Simulation summary

| crystal | system | theory | remark | result |
|---|---|---|---|---|
| gaseous CrOCl4 | name: tetrachlorooxochromium | G0W0@ωB97X-D3(BJ)//ωB97X-D3(BJ) | not checked against measurements; spin-contaminated | negative of the energy of occupied level 7 relative to vacuum, counted from the highest, degenerate levels grouped 12.3 eV; negative of the energy of occupied level 8 relative to vacuum, counted from the highest, degenerate levels grouped 12.5 eV; negative of the energy of occupied level 9 relative to vacuum, counted from the highest, degenerate levels grouped 12.5 eV; negative of the energy of occupied level 10 relative to vacuum, counted from the highest, degenerate levels grouped 13.4 eV; negative of the energy of occupied level 11 relative to vacuum, counted from the highest, degenerate levels grouped 13.5 eV; negative of the energy of occupied level 12 relative to vacuum, counted from the highest, degenerate levels grouped 13.5 eV |
| gaseous ZrF(OH)2 | name: fluorodihydroxozirconium | G0W0@ωB97X-D3(BJ)//ωB97X-D3(BJ) | not checked against measurements | negative of the energy of occupied level 7 relative to vacuum, counted from the highest, degenerate levels grouped 17.3 eV; negative of the energy of occupied level 8 relative to vacuum, counted from the highest, degenerate levels grouped 30.0 eV; negative of the energy of occupied level 9 relative to vacuum, counted from the highest, degenerate levels grouped 34.2 eV; negative of the energy of occupied level 10 relative to vacuum, counted from the highest, degenerate levels grouped 37.2 eV; negative of the energy of occupied level 11 relative to vacuum, counted from the highest, degenerate levels grouped 37.9 eV; negative of the energy of occupied level 12 relative to vacuum, counted from the highest, degenerate levels grouped 38.5 eV |
| gaseous RuH2(CO)4 | name: tetracarbonyldihydridoruthenium | G0W0@ωB97X-D3(BJ)//ωB97X-D3(BJ) | not checked against measurements | negative of the energy of occupied level 7 relative to vacuum, counted from the highest, degenerate levels grouped 16.3 eV; negative of the energy of occupied level 8 relative to vacuum, counted from the highest, degenerate levels grouped 16.6 eV; negative of the energy of occupied level 9 relative to vacuum, counted from the highest, degenerate levels grouped 16.9 eV; negative of the energy of occupied level 10 relative to vacuum, counted from the highest, degenerate levels grouped 19.4 eV; negative of the energy of occupied level 11 relative to vacuum, counted from the highest, degenerate levels grouped 19.7 eV; negative of the energy of occupied level 12 relative to vacuum, counted from the highest, degenerate levels grouped 35.4 eV |
| gaseous VOBr | name: bromooxovanadium | G0W0@ωB97X-D3(BJ)//ωB97X-D3(BJ) | not checked against measurements | negative of the energy of occupied level 7 relative to vacuum, counted from the highest, degenerate levels grouped 12.9 eV; negative of the energy of occupied level 8 relative to vacuum, counted from the highest, degenerate levels grouped 13.3 eV; negative of the energy of occupied level 9 relative to vacuum, counted from the highest, degenerate levels grouped 23.0 eV; negative of the energy of occupied level 10 relative to vacuum, counted from the highest, degenerate levels grouped 28.1 eV |
| gaseous As(OEt) | name: ethoxoarsenic | G0W0@ωB97X-D3(BJ)//ωB97X-D3(BJ) | not checked against measurements | negative of the energy of occupied level 7 relative to vacuum, counted from the highest, degenerate levels grouped 13.6 eV; negative of the energy of occupied level 8 relative to vacuum, counted from the highest, degenerate levels grouped 13.7 eV; negative of the energy of occupied level 9 relative to vacuum, counted from the highest, degenerate levels grouped 14.5 eV; negative of the energy of occupied level 10 relative to vacuum, counted from the highest, degenerate levels grouped 14.7 eV; negative of the energy of occupied level 11 relative to vacuum, counted from the highest, degenerate levels grouped 15.5 eV; negative of the energy of occupied level 12 relative to vacuum, counted from the highest, degenerate levels grouped 16.4 eV |
| gaseous AsH2Et | name: ethylarsine | G0W0@ωB97X-D3(BJ)//ωB97X-D3(BJ) | - | negative of the energy of occupied level 7 relative to vacuum, counted from the highest, degenerate levels grouped 15.8 eV; negative of the energy of occupied level 8 relative to vacuum, counted from the highest, degenerate levels grouped 19.2 eV |
| gaseous TaEtCl2 | name: dichloro(ethyl)tantalum | G0W0@ωB97X-D3(BJ)//ωB97X-D3(BJ) | not checked against measurements; a ground state's spin is unsure | negative of the energy of occupied level 7 relative to vacuum, counted from the highest, degenerate levels grouped 12.7 eV; negative of the energy of occupied level 8 relative to vacuum, counted from the highest, degenerate levels grouped 13.0 eV; negative of the energy of occupied level 9 relative to vacuum, counted from the highest, degenerate levels grouped 13.2 eV; negative of the energy of occupied level 10 relative to vacuum, counted from the highest, degenerate levels grouped 14.1 eV; negative of the energy of occupied level 11 relative to vacuum, counted from the highest, degenerate levels grouped 14.7 eV; negative of the energy of occupied level 12 relative to vacuum, counted from the highest, degenerate levels grouped 15.4 eV |
| gaseous PHEt | name: ethylhydridophosphorus | G0W0@ωB97X-D3(BJ)//ωB97X-D3(BJ) | not checked against measurements | negative of the energy of occupied level 7 relative to vacuum, counted from the highest, degenerate levels grouped 15.2 eV; negative of the energy of occupied level 8 relative to vacuum, counted from the highest, degenerate levels grouped 15.8 eV; negative of the energy of occupied level 9 relative to vacuum, counted from the highest, degenerate levels grouped 18.2 eV; negative of the energy of occupied level 10 relative to vacuum, counted from the highest, degenerate levels grouped 18.8 eV; negative of the energy of occupied level 11 relative to vacuum, counted from the highest, degenerate levels grouped 21.3 eV; negative of the energy of occupied level 12 relative to vacuum, counted from the highest, degenerate levels grouped 24.7 eV |